DFT results

Ga6AlAs4Sb3 in Cm; r2SCAN-L; calculated occupied-unoccupied gap 0.000 eV